Calculated properties

We ran HSE06-D3(BJ)//r2SCAN+rVV10 on a neutral As atom on C's site in C(001)-(2×1):H (1.01 nm² slab cell) (remark: r2SCAN+rVV10 missed its lab check; a carrier lies partly on the slab's underside; its electronic state is in doubt; may include the trapping of the dopant's carrier) and found that its E_seg, 9th → 3rd layer, between dimer rows (negative if favorable) is -2.22 eV, its segregation energy from the ninth to the third atomic layer (under a dimer row), negative if favourable is 0.37 eV, its layer-9-to-layer-4 segregation energy, inter-row position, negative values favour segregation is -1.29 eV, its E_seg(9→4), site below a dimer row, negative = favourable is 0.76 eV and its ΔE(9→6), negative when favorable is -0.06 eV.